HSE12s run on Cu4Ca2SiGeS8 in Amm2 finished: calculated smallest direct gap = 2.852 eV
AM05 run on KAgO2 in C2/m (remark: doubtful: it includes the strain energy of another functional's geometry) finished: energy of formation = -0.64 eV per atom